Computed values

H adatom on Al/Co-terminated CoAl(110) with 6.6 Al(CH₃) per nm² preadsorbed, lateral cell area: 0.91 nm² by rev-vdW-DF2 -> minimum bond length from adsorbed-species hydrogen to surface cobalt 1.70 Å